the reaction SiHCl2* → SiCl2* + H* on Si-terminated NbSi2(10-12) / r²SCAN+rVV10//rev-vdW-DF2 (remark: not checked against measurements) / ΔE<sub>r</sub> (each adsorbed species calculated separately): -0.22 eV
Cl⁻ + Se(NCO) dissociation channel of isolated SeCl(NCO)⁻ / ωB97M-V//ωB97X-D3(BJ) (remark: not checked against measurements) / ΔE of dissociation at 0 K: 1.18 eV
SiO2 on Si(001) (model 2), Si dangling bond (backed by three Si, a centre of the Pb family) near the interface, 1.2 Å into the Si from interface 2, total charge 0, reaction: Si• + H2 → Si-H + H / RPBE + transition-state theory with a kT/h prefactor (remark: one path at one site in one model; the released atom ends up bonded, not free; the same calculation in HSE06 missed its lab check) / order of magnitude, log10(k/s⁻¹), of the forward rate with zero-point vibrational energy correction at 125 °C: 9.7 / order of magnitude, log10(k/s⁻¹), of the forward rate with zero-point vibrational energy correction at 400 °C: 11.2 / common logarithm of the zero-point-corrected back-reaction rate in s⁻¹ at 125 °C: 8.6 / common logarithm of the zero-point-corrected back-reaction rate in s⁻¹ at 400 °C: 10.6
low-density a-InGaZnO<sub>4</sub> (ρ = 5.24 g/cm³), O atom (bonded to 1 In, 1 Ga and 2 Zn; 3.50 Å from the defect) at interstitial H (charge -1; as H on metal; nearest metals In at 1.8 Å, In at 2.9 Å, Zn at 3.3 Å, In at 3.4 Å and Zn at 3.5 Å) / r²SCAN (remark: not checked against measurements; a learned potential made the glass; usually not the lowest form at this charge; without the cell's charged background, about 0.2 eV higher per unit of positive charge; with the core hole its sign may differ) / initial-state contribution to the O 1s binding energy shift from the average over O atoms in the defect-free film: -0.14 eV / O 1s binding energy shift in the initial-state approximation, relative to the same atom without the defect: -0.03 eV
gas-phase dissociative ionization e⁻ + SiMeI2 → SiI2 + CH3⁺ + 2 e⁻ / r²SCAN-D4//ωB97X-D3(BJ) (remark: not checked against measurements) / 0 K thermochemical threshold energy: 12.32 eV
the gas-phase dissociative ionization e⁻ + Hacnac → CH3NHC(CH2)CHC(O)CH3⁺ (rearranged) + H + 2 e⁻, parent molecule: 4-methylamino-3-penten-2-one / r²SCAN-D4//ωB97X-D3(BJ) / 0 K thermochemical threshold energy: 10.83 eV
gaseous YI2(OH), name: hydroxodiiodoyttrium / B2GP-PLYP-D3(BJ)//ωB97X-D3(BJ) (remark: not checked against measurements) / IE_v: 9.25 eV / adiabatic IE with rearrangement upon ionization: 8.68 eV / adiabatic electron affinity EA_ad: 1.27 eV
zinc-blende GaP, Ga-site Na (Na<sub>Ga</sub>), q = -2, no scattering by free electrons or holes / HSE06 (partly with r²SCAN force constants) + T-matrix and Boltzmann transport (remark: the same calculation in r2SCAN missed its lab check on dopants that give free carriers; the defect's scattering is probably a little low) / phonon thermal conductivity at 300 K and a defect density of 1 × 10¹⁷ cm⁻³: 112 W/(m·K) / phononic thermal conductivity at 300 K with 1 × 10¹⁸ defects per cubic centimeter: 103 W/(m·K) / k<sub>L</sub> (300 K, defect conc. 1e19 cm⁻³): 71.3 W/(m·K) / 300 K lattice thermal conductivity at a defect density of 1E20 cm-3: 35.9 W/(m·K) / κ<sub>ph</sub> (T = 300 K, n<sub>def</sub> = 1 × 10²¹ cm⁻³): 14.1 W/(m·K)
the aqueous cleavage of the Sn-O bond of Sn(OH)3-OZn(OH)(H2O)2 (a cluster model of an oxide of In, Ga, Zn or Sn, such as IGZO or ITO) by H3PO4, 3 further explicit waters, etchant at 1 mol/L, a path on which the metal first binds the new group / r²SCAN-D4/SMD//B3LYP-D4 (remark: this method missed its lab check; the metal has fewer neighbors than in many solids, so may react far more easily than its film; the metal may hold too few waters; ωB97M-V's barriers on metals are below measured ones; forms with a further bridge, which can be much lower, were left out) / largest free energy barrier at 25 °C measured from the reactants or any preceding on- or off-pathway minimum: 60.1 kJ/mol / log10 of the pseudo-first-order Eyring rate constant per bond in s⁻¹ at 25 °C and 1 mol/L etchant: 2.3
rhombohedral ScF<sub>3</sub> [R-3c, rhombohedral] / optB88-vdW//rev-vdW-DF2 (remark: not checked against measurements; has imaginary modes) / heat of formation at 298 K from solid scandium and F<sub>2</sub> gas at 1 bar, with harmonic phonons: -4.137 eV/atom
hexagonal Ru [P6<sub>3</sub>/mmc, hexagonal], (0001) cleavage with C occupying interstitial sites on the fracture plane, carbon sheet concentration 3.95/nm², equivalent to 1 in every 4 primitive planar cells, neutral supercell, split at an interlayer distance of 2.13 Å / r²SCAN+rVV10 on r²SCAN geometries (remark: not checked against measurements) / change in relaxed ideal work of fracture per C atom (energy at the new surface minus that in the bulk, negative if embrittling): -1.68 eV / relative change in relaxed cleavage energy compared with the pristine crystal: -16.3 % / relaxed work of separation W<sub>sep</sub> (both surfaces combined): 5.46 J m⁻²
B1 MgO with 1 substitutional Be on the Mg sublattice per 16-formula-unit supercell, (001) layer biaxially strained by 0%, R3m space group / DD-PBE0 on r²SCAN+rVV10 geometries (remark: not checked against measurements) / theoretical band gap E<sub>g</sub>: 7.93 eV